| compound | space group | functional | density of states within about 0.2 eV of the Fermi level [states/eV per atom] |
|---|---|---|---|
| Pb4N2BrI | R-3m | r2SCAN | 0.094 |